Computed values

HSE06 gives rhombohedral BN (#160) a magnetization M of 0.00 μB/atom.